Computed values

r2SCAN run on Cu5Pd5Y2 (Pmmm) finished: states at the Fermi level per eV per atom of its element (Y 4d) = 0.50, states at the Fermi level per eV per atom of its element (Pd 4d) = 0.18, states at the Fermi level per eV per atom of its element (Cu 3d) = 0.092
r2SCAN run on Al5Ag12Ba2 (R-3m) finished: nearest neighbours (Al–Al) = 2.66 Å, nearest neighbours (Ag–Al) = 2.70 Å, nearest neighbours (Ba–Ag) = 3.45 Å
r2SCAN+rVV10 run on CdHg2Te2S (Cmc21) finished: distance to the next valence band = 0.00 eV
r2SCAN run on Tl2Ba(CO3)2 (R-3m) finished: formation energy = -1.7 eV/atom